Calculated properties

compound  space group  case  functional  DOS near E_F (about ±0.4 eV) [states/eV per atom]  DOS spin polarization near E_F [%]  largest on-site spin moment [μ_B]
tetragonal CuAg₂BaF₈  I4̄, tetragonal  at 5 GPa  r2SCAN  0.246  16.27  0.709